Formula & System & Theory & Remark & Result \\
\hline
amorphous SiO2 surface with 4.1 fluorine atoms per square nanometer & etch step (*O)3SiF + CH3F(g) → (*O)2SiF2 + *OCH3 (CH3F breaking the Si-O back bond), at the silicon atom that originally has one 1.56 Å Si-F bond and 1.61, 1.62 and 1.64 Å Si-O bonds, losing the 1.61 Å bond, 1.45 nm² per cell & HSE06-D3(BJ)//r2SCAN+rVV10 & one edge is a state of the slab's back; one patch of a glass that a learned potential made; one site of one small amorphous model; other bonds change too; the surface is metastable, as it has a lower form & calculated E_g of the thin slab with adsorbed products, surface states included 7.12 eV \\
Si(100)-(2×1):H (one H per dimer atom) & reaction Si-H* + TaF5 → Si-TaF4* + HF (ligand exchange on a hydrogen-ended surface), in-plane supercell area of 1.18 nm² & HSE06-D3(BJ)//r2SCAN+rVV10 & its k-points omit Γ, so the gap may be too wide & calculated HOMO–LUMO gap of the thin slab before reaction (including surface states) 2.12 eV; highest occupied orbital energy E_HOMO of the unreacted slab (vacuum level at zero) -5.50 eV; E_LUMO of the slab vs. vacuum (before the step) -3.38 eV; calculated electronic gap of the thin slab model with its surface states in the TS structure 2.09 eV; calculated E_LUMO − E_HOMO of the thin slab after the step (surface states counted, any volatile product removed) 2.11 eV; highest occupied orbital energy E_HOMO of the reacted slab (vacuum level at zero, any gaseous product desorbed) -5.69 eV \\